r2SCAN+rVV10 predicts that a short-circuited Al(111)/wurtzite Al₀.₆₇Sc₀.₃₃N(0001)/Al(111) capacitor (8 cation planes thick, ordered alloy with zigzag chains of the rarer cation, fcc Al strained to fit the film, abrupt single-domain model, with 1/3 N added for each outermost cation at its top interface, polarized toward the top interface, at the interface that the polarization points toward) (remark: not checked against measurements; an electrode reconstructed) has an areal density of contacts from the film's N to the electrode's Al of 10.9 per nm², a shortest length of contacts from the film's N to the electrode's Al of 1.88 Å, a mean length of contacts from the film's N to the electrode's Al of 1.89 Å, an areal density of contacts from the film's Sc to the electrode's Al of 3.6 per nm², a shortest length of contacts from the film's Sc to the electrode's Al of 2.98 Å and a mean length of contacts from the film's Sc to the electrode's Al of 2.98 Å.

r2SCAN+rVV10 gives a short-circuited Al(110)/wurtzite AlN(0001)/Al(110) capacitor (8 cation planes thick, fcc Al strained to fit the film, abrupt single-domain model, at the interface that the polarization points away from) (remark: not checked against measurements) an areal density of contacts from the film's N to the electrode's Al of 12.0 per nm², a shortest length of contacts from the film's N to the electrode's Al of 1.92 Å, a mean length of contacts from the film's N to the electrode's Al of 2.00 Å, an areal density of contacts from the film's Al to the electrode's Al of 7.2 per nm², a shortest length of contacts from the film's Al to the electrode's Al of 2.54 Å and a mean length of contacts from the film's Al to the electrode's Al of 2.75 Å.